crystal; case; functional; remark; result
hydroxylated alpha-phase Al2O3 (0001) with 15.3 × 10¹⁴ bridging OH groups per cm²; "surface O atom (bonded to H and 2 Al, and to Hf of the adsorbate; donating 2 H bonds to O; 0.2 Å above the adsorbate-free surface's top heavy atom) beside intact adsorbed Hf(OEt)4, 0.73 nm⁻² coverage"; r2SCAN+rVV10; -; "bond distance R(O–H) 0.98 Å; shortest O–Al bond length 1.90 Å; longest O–Al bond length 2.19 Å; O–Hf(ads) bond length 2.28 Å; shortest H···O distance as hydrogen-bond donor 1.95 Å"
a-InGaZnO4 with OH coverage of 6.9 nm⁻²; "surface O atom (bonded to H and In, and to Ga of the adsorbate; donating an H bond to O; 0.1 Å above the adsorbate-free surface's top heavy atom) beside reacted GaCl3 (split into Cl2Ga (on O) and Cl (on Zn)), 0.86 nm⁻² coverage"; r2SCAN+rVV10; "one small patch, and a learned potential made the glass; the surface is metastable, as it has a lower form; other products may be lower"; "bond distance R(O–H) 0.97 Å; bond distance R(O–In) 2.18 Å; O–Ga(ads) bond length 1.87 Å; donated H-bond length (H···O) 2.20 Å"
dehydrated amorphous SiO2 with strained, exposed Si sites and 1.4 free OH/nm²; "O atom (bonded to H and C; accepting an H bond from O, donating an H bond to O) of intact adsorbed tBuCOOH, 0.69 nm⁻² coverage"; r2SCAN+rVV10; "one small patch, and a learned potential made the glass; the surface is metastable, as it has a lower form; at best metastable, as a reacted form is lower"; "bond distance R(O–H) 1.07 Å; bond distance R(O–C) 1.28 Å; accepted H-bond length (H···acceptor, O donor) 2.17 Å; donated H-bond length (H···O) 1.39 Å; vertical offset Δz from the highest non-H atom of the pre-adsorption surface -0.4 Å"
hydroxyl-covered monoclinic HfO2(-111) with OH densities of 2.3 nm⁻² (terminal) and 2.3 nm⁻² (bridging); "surface O atom (bonded to H and 2 Hf, and to Mo of the adsorbate; donating an H bond to O; 0.5 Å below the adsorbate-free surface's top heavy atom) beside the adsorbed product of the step Mo(CO)6 → Mo(CO)5* + CO, 0.76 nm⁻² coverage"; r2SCAN+rVV10; the product may have lower forms; "bond distance R(O–H) 1.02 Å; shortest O–Hf bond length 2.23 Å; longest O–Hf bond length 2.25 Å; O–Mo(ads) bond length 2.35 Å; donated H-bond length (H···O) 1.60 Å"
hydroxyl-covered MgO(111) bearing 13.1 bridge-bonded OH per nm²; "surface O atom (bonded to H and 3 Mg, and to Mo of the adsorbate; 0.1 Å above the adsorbate-free surface's top heavy atom; one of 2 alike) beside the adsorbed product of the step O-H* + MoO2Cl2 → O-MoO2Cl* + HCl, 1.09 nm⁻² coverage"; r2SCAN+rVV10; the product may have lower forms; "bond distance R(O–H) 0.96 Å; shortest O–Mg bond length 2.07 Å; longest O–Mg bond length 2.19 Å; O–Mo(ads) bond length 2.42 Å"